DFT results

InP, Pt(i), neutral, defect concentration 1 × 10²⁰ cm⁻³; r2SCAN + T-matrix and Boltzmann transport (remark: this method missed its lab check; rough, as an atom is too loosely held to be harmonic); lattice thermal conductivity κL at 200 K 13.9 W/(m·K); lattice thermal conductivity κL at 400 K 9.53 W/(m·K); lattice thermal conductivity κL at 600 K 7.40 W/(m·K)